Simulation summary

Crystal	Symmetry	System	Functional	Remark	Result
Ru(CO)4 adsorbed on Ru(0001) precovered with 10.1 O per nm²	-	1.59 nm² cell	rev-vdW-DF2	a ligand is bound by another atom than usual	shortest Ru-Ru bond length at the adsorbate/surface interface 2.62 angstrom; smallest bond length between C of the adsorbate and Ru of the surface 2.07 angstrom; smallest bond length between O of the adsorbate and Ru of the surface 2.17 angstrom; longest ruthenium-carbon bond length in the adsorbate 1.93 angstrom; longest carbon-oxygen bond length in the adsorbate 1.24 angstrom; d(Ru–O) in the adsorbate 2.35 angstrom
Sn adatom on Re(0001)	-	-	RPBE	the same calculation in r2SCAN+rVV10 missed its lab check on barriers	minimum activation energy for surface diffusion by hopping 0.115 eV
diamond (C)	-	substitutional Ba (Ba_C), defect charge +2, spin moment 2 μB, phonon-electron scattering not included	r2SCAN + T-matrix and Boltzmann transport	this method missed its lab check on dopants that give free carriers; leaves out scattering by the defect's spin or reorientation; rough, as it's largely extrapolated to long waves	κL at 300 K with 1 × 10²¹ defects/cm³ 81.2 W/(m K)
monoclinic HfO2	P21/c, No. 14	Lu-Y pair (Lu_Hf–Y_Hf), charge -1, spin 1/2, about C1 symmetry, nucleus: Y with 7 O at 2.17 to 2.34 Å, part of the defect, 2.34 Å from the atom with the most spin	r2SCAN on HSE06 geometries	this charge is never the stable one	Voronoi spin population of the atom -0.006 electrons